First-principles data

According to r2SCAN+rVV10, the etch step (*N)2SiF2 + HF(g) + H2O(g) → (*N)SiF3 + *NH + H2O(g) (HF breaking the Si-N back bond, with H2O as the proton's relay; once the site has reacted with 1 HF; the site also has a dative bond to *NH2) on OH/NH-terminated β-Si3N4(0001) (6.0 OH/nm², 6.0 NH/nm²) (1.50 nm² supercell) (remark: the surface is metastable, as it has a lower form) has a zero-point correction to the co-adsorption energy of both molecules before reaction of 0.19 eV and a zero-point correction to the reaction energy (from the separated reactants to the separated products) of 0.13 eV.